| formula | case | functional | remark | result |
|---|---|---|---|---|
| polar o-ZrO2 co-doped with cation-site V (6.25%) and anion-site N (3.12%) | zero stress, single Zr30V2O62N2 SQS, lowest-energy unconstrained switching path found, 32 f.u. reversed | HSE06 on r²SCAN+rVV10 geometries | - | theoretical band gap (at the transition state) 3.89 eV |
| wurtzite-structure GaN with 33.3% of its cation sites occupied by Lu | (0001) film with εxx = εyy = -1% in the film plane, one Ga32Lu16N48 SQS supercell, all dipoles reversed together via the layered hexagonal structure | HSE06 on r²SCAN+rVV10 geometries | - | theoretical band gap (at the transition state) 2.83 eV |
| layered hexagonal (held flat) ZnO with Hf on 2.08% of the cation sites and compensating vacancies on 2.08% of the cation sites | stress-free, one quasi-random Zn46HfO48 cell | r2SCAN | the same calculation in HSE06 missed its lab check | theoretical band gap (counting any defect levels) 1.59 eV |
| Zn and Hf co-doped wurtzite AlN (16.7% and 16.7% of cation sites, respectively) | (0001) film with εxx = εyy = -2% in the film plane, one Al32Zn8Hf8N48 SQS supercell, all dipoles reversed together via the layered hexagonal structure | HSE06 on r²SCAN+rVV10 geometries | - | theoretical band gap (at the transition state) 2.47 eV |
| bilayer with HfSe2 below and HfSSe above, AbC BaC stacking, HfSSe layered S-Hf-Se from the bottom | stacking sequence read from the bottom up, capital letters denote anions, lattice-matched by strain | r²SCAN+rVV10 | not checked against measurements | theoretical band gap 0.81 eV |
| antipolar orthorhombic (Pbca) ZrO2 with Al on 12.5% of the cation sites and compensating vacancies on 3.12% of the O sites, with the dopants clustered on neighbouring sites | stress-free, Zr28Al4O62 cell | PBEsol | not checked against measurements | theoretical band gap (counting any defect levels) 3.59 eV |
| polar Pca2₁ phase of Hf0.5Zr0.5O2 with 12.5 cat.% Ce | on a (111) polar-phase template at +2% epitaxial strain, in its own energetically favored orientation, one Hf14Zr14Ce4O64 quasirandom configuration | HSE06 on r²SCAN+rVV10 geometries | not checked against measurements | theoretical band gap (counting any defect levels) 3.74 eV |
| Ba-doped monoclinic HfO2 (P21/c) with Ba on 6.25% of cation sites and charge-compensating vacancies on 3.12% of O sites | on a (001) polar-phase template at -2% epitaxial strain, in its own energetically favored orientation, one Hf30Ba2O62 quasirandom configuration | HSE06 on r²SCAN+rVV10 geometries | not checked against measurements; the monoclinic phase is strongly distorted | theoretical band gap (counting any defect levels) 5.44 eV |
| layered hexagonal GaN co-doped with 25 cat% Be and 25 cat% Ge, held flat | fully relaxed, single Ga24Be12Ge12N48 SQS | HSE06 on r²SCAN+rVV10 geometries | this method missed its lab check | theoretical band gap (counting any defect levels) 1.91 eV |
| layered hexagonal (held flat) Al0.67Sc0.33N with P on 2.08% of the anion sites | stress-free, one quasi-random Al32Sc16PN47 cell | HSE06 on r²SCAN+rVV10 geometries | this method missed its lab check | theoretical band gap (counting any defect levels) 2.38 eV |
| Mg and Sn co-doped wurtzite GaN (12.5% and 12.5% of cation sites, respectively) | fully relaxed, single Ga36Mg6Sn6N48 SQS | r2SCAN | the same calculation in HSE06 missed its lab check | theoretical band gap (counting any defect levels) 1.25 eV |
| bilayer of GaSe-type GaInSe2 (Se-In-Ga-Se from the bottom) on GaSe-type GaInSe2 (Se-Ga-In-Se from the bottom) in AbbA BaaB stacking | stacking order: bottom → top, anions: uppercase | HSE06 on r²SCAN+rVV10 geometries | not checked against measurements | theoretical band gap 1.94 eV |
| Ba-substituted polar orthorhombic Hf0.5Zr0.5O2 with Ba on 3.12% of cation sites and 1.56% of the O sites vacant to compensate it | ε = +3% (biaxial), (111) film, Zr16Hf15BaO63 SQS supercell, uniform P reversal, spacer and polar layers trading places | HSE06 on r²SCAN+rVV10 geometries | - | theoretical band gap (at the transition state) 5.43 eV |
| polar orthorhombic (Pca21) HfO2 with N on 3.12% of the anion sites and compensating vacancies on 1.56% of the O sites | (111) thin film, ε_biaxial = +2%, Hf32O61N2 supercell, coherent switching via Pbcm with oxygen passing through the cation layers | HSE06 on r²SCAN+rVV10 geometries | - | theoretical band gap (at the transition state) 4.60 eV |
| Zn0.67Mg0.33O, layered hexagonal, buckling suppressed by constraint, In dopant on 12.5% and compensating V_cation on 6.25% of cation sites | fully relaxed, single Zn23Mg16In6O48 SQS | HSE06 on r²SCAN+rVV10 geometries | this method missed its lab check | theoretical band gap (counting any defect levels) 2.76 eV |
| bilayer of boron phosphide on MoSSe (S-Mo-Se from the bottom) in AbA Ba stacking | stacking sequence read from the bottom up, capital letters denote anions, lattice-matched by strain | HSE06 on r²SCAN+rVV10 geometries | not checked against measurements | theoretical band gap 1.39 eV |
| Si/Sn co-doped tetragonal ZrO2 (P42/nmc) with 3.12% Si and 3.12% Sn on the cation sites | fully relaxed, single Zr30SiSnO64 SQS | r²SCAN+rVV10 | not checked against measurements | theoretical band gap (counting any defect levels) 4.50 eV |
| Al0.75Sc0.25N, layered hexagonal, buckling suppressed by constraint, Hf dopant on 6.25% and compensating V_cation on 2.08% of cation sites | in-plane lattice fixed to that of wurtzite (0001) at -1% biaxial strain, one Al32Sc12Hf3N48 special quasirandom structure | HSE06 on r²SCAN+rVV10 geometries | this method missed its lab check | theoretical band gap (counting any defect levels) 2.74 eV |
| bilayer of WSiGeN4 (N-Si-N-W-N-Ge-N from the bottom) on WSi2N4 in AbBcBbA BcCaCcB stacking | stacking sequence read from the bottom up, capital letters denote anions, lattice-matched by strain | HSE06 on r²SCAN+rVV10 geometries | not checked against measurements | theoretical band gap 2.34 eV |
| antipolar orthorhombic Pbca HfO2 with cation fractions of 6.25% aluminum and 6.25% phosphorus | fully relaxed, single Hf28Al2P2O64 SQS | LDA | not checked against measurements | theoretical band gap (counting any defect levels) 3.70 eV |
| bilayer of GaSe-type GaInS2 (S-In-Ga-S from the bottom) on GaSe-type GaInS2 (S-Ga-In-S from the bottom) in AbbA BaaB stacking | stacking order: bottom → top, anions: uppercase | HSE06 on r²SCAN+rVV10 geometries | not checked against measurements | theoretical band gap 2.49 eV |
| Al-substituted polar orthorhombic Hf0.5Zr0.5O2 with Al on 6.25% of cation sites and 1.56% of the O sites vacant to compensate it | ε = +1% (biaxial), (001) film, Hf15Zr15Al2O63 SQS supercell, uniform P reversal, spacer and polar layers trading places | HSE06 on r²SCAN+rVV10 geometries | - | theoretical band gap (at the transition state) 5.08 eV |
| perovskite CaTiO3 with 2 Bi for Ca and 2 Sc for Ti in 8 formula units | one quasi-random cell, stress-free, space group P1 | HSE06 on r²SCAN+rVV10 geometries | not checked against measurements | theoretical band gap 3.40 eV |
| Ca-Nb codoped zincblende GaN with 16.7% and 8.33% of the cations replaced, respectively | fully relaxed, single Ga36Ca8Nb4N48 SQS | HSE06 on r²SCAN+rVV10 geometries | this method missed its lab check | theoretical band gap (counting any defect levels) 1.67 eV |
| Y-substituted polar orthorhombic HfO2 with Y on 6.25% of cation sites and 1.56% of the O sites vacant to compensate it | (111) film with εxx = εyy = -3% in the film plane, one Hf30Y2O63 SQS supercell, all polar units switched together via the tetragonal phase | HSE06 on r²SCAN+rVV10 geometries | - | theoretical band gap (at the transition state) 5.32 eV |
| Zn and Zr co-doped wurtzite AlN (16.7% and 16.7% of cation sites, respectively) | (0001) film, equibiaxial strain +1%, one SQS realization (Al32Zn8Zr8N48), lowest unconstrained path found for polarization switching in 48 f.u. | HSE06 on r²SCAN+rVV10 geometries | - | theoretical band gap (at the transition state) 2.74 eV |
| wurtzite GaN with Be on 4.17% of the cation sites and Ge on 4.17% of the cation sites | stress-free, one quasi-random Ga44Be2Ge2N48 cell | HSE06 | this method missed its lab check | theoretical band gap (counting any defect levels) 3.21 eV |
| polar orthorhombic ZrO2 (space group Pca2_1) with 6.25% of the cations replaced by Ba and 12.5% by Nb | zero stress, single Zr26Nb4Ba2O64 SQS cell, homogeneous polarization switching with polar and spacer layers interchanged | HSE06 on r²SCAN+rVV10 geometries | - | theoretical band gap (at the transition state) 4.14 eV |
| layered hexagonal AlN co-doped with 8.33 cat% Be and 8.33 cat% Sn, held flat | fully relaxed, single Al40Be4Sn4N48 SQS | LDA | the same calculation in HSE06 missed its lab check | theoretical band gap (counting any defect levels) 2.18 eV |
| perovskite BaTiO3 with 2 Na for Ba and 1 O vacancy in 8 formula units | lowest arrangement found, stress-free, space group Pm | HSE06 on r²SCAN+rVV10 geometries | not checked against measurements | theoretical band gap 3.55 eV |
| h-BN-like bulk AlN (layers kept flat) with 4.17% cation-site Si and 4.17% anion-site C substitution | fully relaxed, single Al46Si2C2N46 SQS | r2SCAN | the same calculation in HSE06 missed its lab check | theoretical band gap (counting any defect levels) 3.81 eV |
| tetragonal (P42/nmc) Hf0.5Zr0.5O2 with Y on 9.38% of the cation sites and V on 9.38% of the cation sites | stress-free, one quasi-random Hf13Zr13Y3V3O64 cell | HSE06 on r²SCAN+rVV10 geometries | not checked against measurements | theoretical band gap (counting any defect levels) 3.63 eV |